First-principles data

MgLi2Br4 (space group Cmmm); LAK; volume: 23.9 Å³ per atom